[rev-vdW-DF2] monoclinic LaPtGe3 (space group P2/m), (100) surface plane, 17.0 Å slab: calculated VBM–CBM gap = 0.00 eV